Crystal; System; Method; Si-Sb Wiberg bond order (bond to the leaving group); Intrinsic atomic orbital charge on the central Si [e]; Intrinsic atomic orbital charge on the leaving Sb [e]; Si-O Wiberg bond order (forming bond)
first transition state in the aqueous oxidation of the Si-Sb bond of SiH2(OH)-SbH2 (a cluster model of antimony-doped silicon) by H2O2 with F⁻; "3 further explicit waters, etchant at 1 mol/L, its parts already together, multistep oxidation; at this point: Si-O forms and H transfer"; ωB97M-V/SMD//B3LYP-D4; 0.95; 0.86; 0.14; 0.28